Simulation summary

formula, method, remark, result
CuPd(110)/LiYF4(112) (scheelite structure) stack, r²SCAN+rVV10, this method failed a lab check: a work of adhesion's change between two substrates, work of interfacial separation per unit area 0.53 J m⁻²; work of adhesion (capped at twice the metal surface energy) 0.53 J m⁻²; θc 137 deg
film of inverse perovskite Ti3InN(111) on cubic CaF2(111), r²SCAN+rVV10, this method failed a lab check: work of separation, interface separation energy 0.92 J m⁻²
film of orthorhombic ScAlN2(010) [wurtzite (10-10)] on cubic GeTe(110), r²SCAN+rVV10, -, interface separation energy 1.50 J m⁻²; smallest cross-interface atomic separation 1.94 angstrom; interfacial dipole energy -2.20 eV
film of tetragonal ZnF2(100) on cubic AlAs(110), r²SCAN+rVV10, -, interface separation energy 1.59 J m⁻²; smallest cross-interface atomic separation 1.76 angstrom; interfacial dipole energy -0.73 eV
Ta(110)/N-terminated TaN(11−21) (ε-TaN structure) stack, r²SCAN+rVV10, this method failed its lab check, work of interfacial separation per unit area 4.25 J m⁻²; work of adhesion (capped at twice the metal surface energy) 4.25 J m⁻²; θc 61 deg
Imm2 Cu2SnTe3(121) on Pnma Mg2SiO4(100), r²SCAN+rVV10, this method failed a lab check: work of separation, interface separation energy 0.71 J m⁻²
film of rhombohedral SnSb2Te4(0001) on cubic Cs2TeCl6(111), r²SCAN+rVV10, -, interface separation energy 0.20 J m⁻²; smallest cross-interface atomic separation 3.79 angstrom; interfacial dipole energy 0.25 eV
film of cubic RuSi(100) on cubic BaSe(100), r²SCAN+rVV10, -, interface separation energy 1.58 J m⁻²; smallest cross-interface atomic separation 2.54 angstrom; interfacial dipole energy 1.32 eV
film of cubic CdTe(110) on orthorhombic YF3(111), r²SCAN+rVV10, -, interface separation energy 0.49 J m⁻²; smallest cross-interface atomic separation 2.40 angstrom; interfacial dipole energy -0.05 eV
film of cubic PdCu3(110) on cubic TiC(100), r²SCAN+rVV10, -, interface separation energy 2.57 J m⁻²; smallest cross-interface atomic separation 1.93 angstrom; contact potential difference Φ(PdCu3) − Φ(TiC) -0.18 eV
P21/c Sr2B2O5(101) on Pnma ScAlO3(001), r²SCAN+rVV10, -, interface separation energy 1.24 J m⁻²; smallest cross-interface atomic separation 1.49 angstrom; interfacial dipole energy -4.10 eV
Zn(0001)/Sr-terminated SrMoO3(001) (cubic perovskite structure) stack, r²SCAN+rVV10, -, work of interfacial separation per unit area 0.96 J m⁻²; work of adhesion (capped at twice the metal surface energy) 0.96 J m⁻²; equilibrium interfacial distance d0 2.90 angstrom
film of B1 CdO(100) on orthorhombic perovskite KNbO3(010), r²SCAN+rVV10, -, interface separation energy 0.93 J m⁻²; smallest cross-interface atomic separation 1.95 angstrom; interfacial dipole energy -1.24 eV
Fm-3m Th(110) on F-43m LuNiSb(110), r²SCAN+rVV10, this method failed a lab check: work of separation, interface separation energy 1.99 J m⁻²
film of rhombohedral Al2O3(11-23) on cubic RbI(100), r²SCAN+rVV10, -, interface separation energy 0.77 J m⁻²; smallest cross-interface atomic separation 2.63 angstrom; interfacial dipole energy 0.78 eV
P63/mmc WS2(0001) on I4/mmm Rb2CaH4(001), r²SCAN+rVV10, -, interface separation energy 0.25 J m⁻²; smallest cross-interface atomic separation 3.24 angstrom; interfacial dipole energy 0.72 eV
film of orthorhombic MoO3(100) on rhombohedral LaCuO2(01-12), r²SCAN+rVV10, -, interface separation energy 0.58 J m⁻²; smallest cross-interface atomic separation 2.53 angstrom; interfacial dipole energy 1.95 eV
film of hexagonal VB2(10-11) on rhombohedral Bi2Te2S(0001), r²SCAN+rVV10, this method failed a lab check: work of separation, interface separation energy 0.53 J m⁻²
film of tetragonal Ta2B(001) on orthorhombic OsP2(101), r²SCAN+rVV10, this method failed a lab check: work of separation, interface separation energy 5.58 J m⁻²
film of cubic RuSi(110) on tetragonal AlGaAs2(100) [zincblende (110)], r²SCAN+rVV10, -, interface separation energy 2.11 J m⁻²; smallest cross-interface atomic separation 2.35 angstrom; interfacial dipole energy 0.48 eV
film of cubic RbBr(100) on orthorhombic Pb3O4(100), r²SCAN+rVV10, -, interface separation energy 0.32 J m⁻²; smallest cross-interface atomic separation 2.92 angstrom; interfacial dipole energy -0.84 eV
Pmmn Cu3Sn(001) on R32 Ni3Se2(10-11), r²SCAN+rVV10, -, interface separation energy 1.18 J m⁻²; smallest cross-interface atomic separation 2.47 angstrom; contact potential difference Φ(Cu3Sn) − Φ(Ni3Se2) 0.00 eV
film of TaN(11-20) [P-6m2] on tetragonal Nb3Si(110), r²SCAN+rVV10, -, interface separation energy 4.45 J m⁻²; smallest cross-interface atomic separation 2.29 angstrom; contact potential difference Φ(TaN) − Φ(Nb3Si) 0.32 eV
film of tetragonal Ba2Nb5O9(001) on emplectite BiCuS2(001), r²SCAN+rVV10, this method failed a lab check: work of separation, interface separation energy 1.03 J m⁻²
CuAu(101) on Ni2Si(101) (Co2Si structure), r²SCAN+rVV10, -, work of interfacial separation per unit area 2.99 J m⁻²; work of adhesion (capped at twice the metal surface energy) 2.81 J m⁻²; θc 0 deg; equilibrium interfacial distance d0 1.79 angstrom
Ag(001)/TaN-terminated Ta2N(10−11) (ε-Fe2N structure) stack, r²SCAN+rVV10, -, work of interfacial separation per unit area 1.94 J m⁻²; work of adhesion (capped at twice the metal surface energy) 1.94 J m⁻²; θc 60 deg; equilibrium interfacial distance d0 2.11 angstrom
film of monoclinic Nb2Se3(10-1) on tetragonal Nb3Si2(100), r²SCAN+rVV10, -, interface separation energy 2.01 J m⁻²; smallest cross-interface atomic separation 2.53 angstrom; contact potential difference Φ(Nb2Se3) − Φ(Nb3Si2) 1.40 eV
film of orthorhombic FeAl6(001) on monoclinic AlNbO4(001), r²SCAN+rVV10, this method failed a lab check: work of separation, interface separation energy 1.05 J m⁻²
Ru(0001)/HfO2(001) (tetragonal zirconia structure) stack, r²SCAN+rVV10, this method failed a lab check: a work of adhesion's change between two substrates, work of interfacial separation per unit area 1.56 J m⁻²; work of adhesion (capped at twice the metal surface energy) 1.56 J m⁻²; θc 121 deg
film of cubic SrHg(110) on rhombohedral InF3(01-12), r²SCAN+rVV10, this method failed a lab check: work of separation, interface separation energy 2.27 J m⁻²
film of hexagonal La(0001) on cubic PbSe(111), r²SCAN+rVV10, this method failed a lab check: work of separation, interface separation energy 2.12 J m⁻²
Pmc21 InGaN2(100) [wurtzite (11-20)] on C2/m Al2O3(100), r²SCAN+rVV10, -, interface separation energy 0.81 J m⁻²; smallest cross-interface atomic separation 2.03 angstrom; interfacial dipole energy 0.22 eV